First-principles data

(101) surface of α-cristobalite SiO2 with 4.9 Q³ silanols per nm², reaction Al-O-H* + SiMe3(NMe2) → Al-O-SiMe3* + HNMe2 (next cycle's ligand exchange; following O-H* + AlMe3 → O-AlMe2* + CH4 and then O-AlMe2* + H2O → O-AlMe(OH)* + CH4 and then O-AlMe(OH)* + H2O → O-Al(OH)2* + CH4; the grafted Al is bonded to one O and one OH of the surface), cell area 1.63 nm² / r2SCAN+rVV10 (remark: the saddle covers only a later part of the step; the starting surface has a lower form) / TS bond length of the new H-N bond: 1.02 Å / TS bond length of the new Si-O bond: 1.83 Å / TS bond length of the new H-O bond: 1.05 Å / transition-state O-H bond length, shorter of the two bonds broken: 1.47 Å / interatomic O-H distance at the TS for the longer of two bonds that break: 2.41 Å / TS bond length of the scissile Si-N bond: 2.08 Å